Calculated properties

When NaBO2 (space group Pa-3) is calculated with DFT-PBE, the energy of formation is -2.07 eV/atom. Experimentally, NaBO2 (R-3c) has a formation enthalpy of -977 kJ/mol (298 K).
We ran DFT-r2SCAN on AlMg3Gd2 (space group R-3m) and found that its energy of formation is -0.20 eV/atom.
We ran r2SCAN+U on Ba2CoFe2O7 (space group P-421m) and found that its energy of formation is -2.02 eV/atom.
When gamma-AgI is calculated with HSEsol, the energy of formation is -0.36 eV/atom. When it is measured, the formation enthalpy is -14.91 kcal/mol (zinc blende (γ)).
We ran DFT-HSE06 on KBiS2O8 (space group R32) and found that its energy of formation is -1.56 eV/atom.
We ran r2SCANh on ScCuS2 (space group P3m1) and found that its energy of formation is -1.55 eV/atom.
We ran DFT-PBE on VTi2H6 (space group I4/mmm) and found that its energy of formation is -0.40 eV/atom.
When LuNi4Al (space group Cmmm) is calculated with DFT-r2SCAN, the energy of formation is -0.50 eV/atom.
When Ta2CaO4 (space group Pnnm) is calculated with DFT-r2SCAN, the energy of formation is -2.85 eV/atom.
When TiClF3 (space group I4/m) is calculated with r2SCAN+rVV10, the energy of formation is -3.21 eV/atom.
When FeCuRb2O4 (space group I-4) is calculated with DFT-PBE, the energy of formation is -1.21 eV/atom.
We ran r2SCAN+rVV10 on Ni3TlRbS4 (space group R3m) and found that its energy of formation is -0.67 eV/atom.